1. initially unmodified, bare monoclinic WO3(001) in which 5.5 O per square nanometre have each given way to 2 Cl, simulation cell with a 1.08 nm² cross-section parallel to the surface: r2SCAN+rVV10 (remark: a rebuilt layer, which a real surface needn't reach; from a provisional projection) average W-O back-bond ICOHP before surface modification (bonds that stay intact, surface W that receives 1 added Cl) -6.56 eV, back-bond strength as mean ICOHP after modification, intact W–O bonds of surface W bonded to 1 added Cl -7.14 eV
2. initially bare tetragonal SrTiO3(001), TiO2-ended, after replacing 0.8 O per nm² by S, simulation cell with a 1.21 nm² cross-section parallel to the surface: r2SCAN+rVV10 (remark: a rebuilt layer, which a real surface needn't reach; from a provisional projection) average Ti-O back-bond ICOHP before surface modification (bonds that stay intact, surface Ti that receives 1 added S) -4.92 eV
3. initially bare α-MoO3(010), after replacing 5.4 O per nm² by S, simulation cell with a 1.29 nm² cross-section parallel to the surface: r2SCAN+rVV10 (remark: from a provisional projection; the slab may be too thin) average Mo-O back-bond ICOHP before surface modification (bonds that stay intact, surface Mo that receives 1 added S) -5.58 eV, back-bond strength as mean ICOHP after modification, intact Mo–O bonds of surface Mo bonded to 1 added S -5.70 eV